First-principles data

CaSnTeO6 in P312, (11-20) surface, 7.9 Å film | r2SCAN+D3(BJ)-ATM | EA 5.12 eV
Mg2C in Fm-3m, (110) surface, 7.7 Å film | r2SCAN | surface energy σ 1.47 J/m2
intermetallic TiCoIr in Imma | PBEsol | formation energy from the elements -0.44 eV per atom
titanium tantalum carbide (Ti5TaC5) in P-1 | SCAN+rVV10 | electronic density of states near the Fermi level (within about 0.4 eV) 0.343 states/eV per atom
Hf2Nb2CoNiGe4 in Cm | r2SCAN | average volume per atom 15.6 Å³ per atom
hafnium tin sulfide (HfSnS2) in R-3m, (11-20) surface, d_slab = 13.9 Å | r2SCAN+SOC | work function φ 4.27 eV
MnFe2PtNi2 in Pmmm | r2SCAN | cell length a 2.677 Å | cell parameter along the b axis 3.507 Å | length of lattice vector c 7.938 Å
YScTaNbO8 in P2 | B3LYP | calculated electronic band gap 5.53 eV